amorphous HfO2 film surface with an areal OH density of 6.7/nm², reaction HfCl4 → HfCl3* + Cl* at a full inhibitor layer of FC6H4NH2 (bound by FC6H4NH2 + OH* → C6H5NF* + H2O; 3.3 per nm²), supercell area 1.19 nm², p_gas = 10 Pa | transition-state theory on r²SCAN+rVV10 (remark: not checked against measurements; from a constrained structure, not a true saddle; one patch of a glass that a learned potential made; the top may be a constrained point on the way into the layer; the top of the way in, as none of the reaction's own was located; with estimated vibrations) | lg(r_net / s⁻¹) per site, competing pathways excluded, T = 150 °C: -2.9 | lg(r_net / s⁻¹) per site, competing pathways excluded, T = 250 °C: -2.5 | lg(r_net / s⁻¹) per site, competing pathways excluded, T = 350 °C: -2.2
bare W(110), reaction Al(iBu)3 → Al(iBu)2* + iBu* (Al(iBu)3 = triisobutylaluminium) at a full inhibitor layer of butanethiol (bound by BuSH → C4H9S* + ½ H2; 6.1 per nm²), less one molecule per cell,, 1.48 nm² cell, gas at 10 Pa | transition-state theory on r²SCAN+rVV10 (remark: not checked against measurements; from a constrained structure, not a true saddle; the final products' energy is unknown; the inhibitors move aside, over an unknown barrier; the reference layer relaxed to a lower form; with estimated vibrations) | lg(r_net / s⁻¹) per site, competing pathways excluded, T = 150 °C: -68.3 | lg(r_net / s⁻¹) per site, competing pathways excluded, T = 250 °C: -55.9 | lg(r_net / s⁻¹) per site, competing pathways excluded, T = 350 °C: -47.5
bare ruthenium(10-10), reaction Ru(EtCp)2 → C14H17Ru* + H* (by C-H scission; Ru(EtCp)2 = bis(ethylcyclopentadienyl)ruthenium) at a full inhibitor layer of (dimethylamino)trimethylsilane (bound by SiMe3(NMe2) → SiC5H14N* + ½ H2; 2.2 per nm²), less one molecule per cell,, supercell area 0.92 nm², p_gas = 10 Pa | transition-state theory on rev-vdW-DF2//r²SCAN+rVV10 (remark: not checked against measurements; assumes that the H is carried off; crowded by its periodic images; its electronic state is in doubt; r2SCAN+rVV10's magnetism here may be an artefact; with estimated vibrations) | lg(r_net / s⁻¹) per site, competing pathways excluded, T = 150 °C: 4.2 | lg(r_net / s⁻¹) per site, competing pathways excluded, T = 250 °C: 4.1 | lg(r_net / s⁻¹) per site, competing pathways excluded, T = 350 °C: 3.9
clean TiN(100), reaction Mo(CO)6 → Mo(CO)5* + CO* at a full inhibitor layer of 2,2,6,6-tetramethyl-3,5-heptanedione (enol) (bound by Hthd → C11H19O2* + ½ H2; 1.7 per nm²), supercell area 1.78 nm², p_gas = 10 Pa | transition-state theory on rev-vdW-DF2//r²SCAN+rVV10 (remark: not checked against measurements; an unconfirmed saddle; its electronic state is in doubt; the product can fall back, so it assumes a further step that takes 1 s; with estimated vibrations) | lg(r_net / s⁻¹) per site, competing pathways excluded, T = 150 °C: -19.3 | lg(r_net / s⁻¹) per site, competing pathways excluded, T = 250 °C: -18.6 | lg(r_net / s⁻¹) per site, competing pathways excluded, T = 350 °C: -18.1
distorted cubic TaN(100), bare, reaction HfCl4 → HfCl3* + Cl* at a full inhibitor layer of 3-hexyne (bound by hexyne → C6H9* + ½ H2; 3.2 per nm²), supercell area 1.54 nm², p_gas = 10 Pa | transition-state theory on optB88-vdW//r²SCAN+rVV10 (remark: not checked against measurements; from a constrained structure, not a true saddle; its electronic state is in doubt; the ideal slab's distortion is peculiar to this cell; the inhibitors move aside, over an unknown barrier; the product can fall back, so it assumes a further step that takes 1 s; with estimated vibrations) | lg(r_net / s⁻¹) per site, competing pathways excluded, T = 150 °C: -20.8 | lg(r_net / s⁻¹) per site, competing pathways excluded, T = 250 °C: -19.5 | lg(r_net / s⁻¹) per site, competing pathways excluded, T = 350 °C: -18.7
amorphous SiO2 with 4.1 OH per nm², reaction Ru(tmm)(CO)3 → Ru(tmm)(CO)2* + CO (Ru(tmm)(CO)3 = tricarbonyl(trimethylenemethane)ruthenium) at a full inhibitor layer of octylphosphonic acid (bound by OctPO3H2 + OH* → PC8H18O3* + H2O; 4.1 per nm²), 1.45 nm² cell, gas at 10 Pa | transition-state theory on rev-vdW-DF2//r²SCAN+rVV10 (remark: not checked against measurements; from a constrained structure, not a true saddle; one patch of a glass that a learned potential made; the final products' energy is unknown; the slab has a lower form; with estimated vibrations) | lg(r_net / s⁻¹) per site, competing pathways excluded, T = 150 °C: -74.8 | lg(r_net / s⁻¹) per site, competing pathways excluded, T = 250 °C: -60.9 | lg(r_net / s⁻¹) per site, competing pathways excluded, T = 350 °C: -51.4
hydroxylated hexagonal La2O3(0001) slab with a surface OH concentration of 10.0 nm⁻², reaction [C4H9S]* + Ru(EtCp)2 → EtCp* + [C4H9S]Ru(EtCp) (Ru(EtCp)2 = bis(ethylcyclopentadienyl)ruthenium) at a full inhibitor layer of butanethiol (bound by BuSH + OH* → C4H9S* + H2O; 5.8 per nm²), less one molecule per cell,, supercell area 1.20 nm², p_gas = 10 Pa | transition-state theory on rev-vdW-DF2//r²SCAN+rVV10 (remark: not checked against measurements; from a constrained structure, not a true saddle; other bonds change too; the final products' energy is unknown; the slab has a lower form; the surface has many forms, and lower ones may exist; with estimated vibrations) | lg(r_net / s⁻¹) per site, competing pathways excluded, T = 150 °C: -71.8 | lg(r_net / s⁻¹) per site, competing pathways excluded, T = 250 °C: -58.4 | lg(r_net / s⁻¹) per site, competing pathways excluded, T = 350 °C: -49.3
(110) face of molybdenum with a half monolayer of atomic oxygen adsorbed in threefold hollow positions (2×1 periodicity), reaction Ru(EtCp)2 → C14H17Ru* + H* (by C-H scission, on the surface's metal atoms; Ru(EtCp)2 = bis(ethylcyclopentadienyl)ruthenium) at a full inhibitor layer of aniline (bound by aniline → C6H6N* + ½ H2; 3.9 per nm²), less one molecule per cell,, supercell area 1.82 nm², p_gas = 10 Pa | transition-state theory on optB88-vdW//r²SCAN+rVV10 (remark: not checked against measurements; assumes that the H is carried off; with estimated vibrations) | lg(r_net / s⁻¹) per site, competing pathways excluded, T = 150 °C: -7.2 | lg(r_net / s⁻¹) per site, competing pathways excluded, T = 250 °C: -6.0 | lg(r_net / s⁻¹) per site, competing pathways excluded, T = 350 °C: -5.2
amorphous Si3N4 with 4.3 NH2 and 4.3 NH per nm², carrying the product of N-H* + MoCp2H2 → N-MoH2(C5H5)* + CpH, reaction MoH2(C5H5)* + H2 → MoH3* + CpH, supercell area 1.16 nm², p_gas = 10 Pa | transition-state theory on HSE06-D3(BJ)//r²SCAN+rVV10 (remark: not checked against measurements; a lower path may exist; includes a rearrangement of the surface; its edge-sharing tetrahedra may be unusually reactive; one patch of a glass that a learned potential made; the product can fall back, so it assumes a further step that takes 1 s; the slab has a lower form; with estimated vibrations) | lg(r_net / s⁻¹) per site, competing pathways excluded, T = 150 °C: -18.3 | lg(r_net / s⁻¹) per site, competing pathways excluded, T = 250 °C: -17.0 | lg(r_net / s⁻¹) per site, competing pathways excluded, T = 350 °C: -14.9 | lg(r_net / s⁻¹) per site, competing pathways excluded, T = 450 °C: -11.9
hydroxylated monoclinic ZrO2 (-111) surface with a bridging OH density of 4.5 nm⁻², reaction [C4H9S]* + Zr(NMe2)4 → NMe2* + [C4H9S]Zr(NMe2)3 (Zr(NMe2)4 = tetrakis(dimethylamido)zirconium) at a full inhibitor layer of butanethiol (bound by BuSH + OH* → C4H9S* + H2O; 3.0 per nm²), less one molecule per cell,, supercell area 1.33 nm², p_gas = 10 Pa | transition-state theory on rev-vdW-DF2//r²SCAN+rVV10 (remark: not checked against measurements; no saddle was found; the adsorbed product is only the whole precursor, with a bridging ligand; the products lie above the transition state; with estimated vibrations) | lg(r_net / s⁻¹) per site, competing pathways excluded, T = 150 °C: -2.2 | lg(r_net / s⁻¹) per site, competing pathways excluded, T = 250 °C: -1.1 | lg(r_net / s⁻¹) per site, competing pathways excluded, T = 350 °C: -0.4
bare copper(111), reaction Ru(EtCp)2 → C14H17Ru* + H* (by C-H scission; Ru(EtCp)2 = bis(ethylcyclopentadienyl)ruthenium) at a full inhibitor layer of butylsilane (bound by SiH3(nBu) → SiC4H11* + ½ H2; 6.1 per nm²), supercell area 1.48 nm², p_gas = 10 Pa | transition-state theory on optB88-vdW//r²SCAN+rVV10 (remark: not checked against measurements; a surface atom is drawn up, over an unknown barrier; from a constrained structure, not a true saddle; the final products' energy is unknown; with estimated vibrations) | lg(r_net / s⁻¹) per site, competing pathways excluded, T = 150 °C: -48.0 | lg(r_net / s⁻¹) per site, competing pathways excluded, T = 250 °C: -39.0 | lg(r_net / s⁻¹) per site, competing pathways excluded, T = 350 °C: -32.8
Si(100)-(2×1):OH,H (one pair per dimer, OH confined to one side of the dimer row), reaction O-H* + MoCl5 → O-MoCl4* + HCl, supercell area 1.18 nm², p_gas = 10 Pa | transition-state theory on r²SCAN+rVV10 (remark: this method missed its lab check on sticking probabilities; a lower, reacted state exists; includes a surface proton's move; other bonds change too) | lg(r_net / s⁻¹) per site, competing pathways excluded, T = 150 °C: 4.2 | lg(r_net / s⁻¹) per site, competing pathways excluded, T = 250 °C: 4.1 | lg(r_net / s⁻¹) per site, competing pathways excluded, T = 350 °C: 4.1 | lg(r_net / s⁻¹) per site, competing pathways excluded, T = 450 °C: 4.1